| compound | symmetry | functional | shear modulus of elasticity [GPa] | Young modulus [GPa] |
|---|---|---|---|---|
| Al4Te2Se3 | #12 | r2SCAN+rVV10 | 31 | 80 |
| MgNi4O8 | #160 | r2SCAN+U | 61 | 160 |
| RuGa2 | #70 | r²SCAN | 100 | 254 |
| In2GaAs3 | #119 | r²SCAN | 33 | 84 |
| LiMn16O32 | #6 | r2SCAN+U | 50 | 134 |
| Pu4C2Cl5 | #71 | r²SCAN | 26 | 64 |
| Na3Mn2SbO6 | #12 | r2SCAN+U | 59 | 148 |
| YAgSi | P-62m | r²SCAN | 60 | 148 |
| Ag2BeSnTe4 | #121 | r2SCAN+rVV10 | 16 | 43 |
| Al9Si2O16(BO3) | #8 | r²SCAN | 87 | 224 |
| HfTa3N6 | #11 | r²SCAN | 150 | 386 |
| Ni9SiSb2 | P-3m1 | r²SCAN | 83 | 218 |
| RbScO2 | #194 | r²SCAN | 63 | 158 |
| Ca4MnFe3O10 | #14 | r2SCAN+U | 60 | 156 |
| Cs2Mg2Te3 | #12 | r2SCAN+rVV10 | 10 | 25 |
| MgHgTeSe | #160 | r2SCAN+rVV10 | 14 | 38 |
| AcHf2N3 | #164 | r²SCAN | 142 | 342 |
| Pt3Cd2 | #83 | r²SCAN | 52 | 143 |
| Mg4CdS5 | #160 | r2SCAN+rVV10 | 19 | 53 |
| Ag2GeTeS2 | #44 | r2SCAN+rVV10 | 12 | 35 |
| delta′-SrSiO3 | - | r²SCAN | 45 | 115 |
| cotunnite-type BaBrCl | - | r2SCAN+rVV10 | 7 | 20 |
| Cu3TaTeSe2S | #8 | r2SCAN+rVV10 | 27 | 67 |
| K2ZrV2O8 | #147 | r2SCAN+U | 18 | 46 |
| Ni3InH | #221 | r²SCAN | 80 | 210 |
| Ti6BN3 | #11 | r²SCAN | 115 | 293 |
| infinite-layer SrFeO2 | P4/mmm | r²SCAN | 68 | 172 |
| Li2BaMg2Si2 | #166 | r2SCAN+rVV10 | 35 | 83 |
| ScNi4As2 | P42/mnm | r²SCAN | 66 | 174 |
| Mg4TeSe2S | #115 | r²SCAN | 17 | 45 |
| Zr2(AsO4)2(SO4) | #7 | r2SCAN+rVV10 | 29 | 67 |
| CsAu3Pb4 | #63 | r²SCAN | 8 | 23 |